Calculated properties

compound & system & theory & remark & ¹⁷O quadrupole coupling constant (C_Q) [MHz] \\
\hline
amorphous InGaZnO4 of low density (4.75 g/cm³) & O atom (bonded to 2 Ga and 1 Zn; 3.77 Å from the defect) at an O vacancy holding one H (charge +1; as H on metal; the missing O was bonded to 2 In and 1 Zn; nearest metals In at 2.1 Å, Zn at 2.5 Å, In at 2.6 Å, Zn at 2.9 Å and Zn at 3.7 Å) & HSE06 on r2SCAN geometries & such values missed their lab check; a learned potential made the glass & 4.73 \\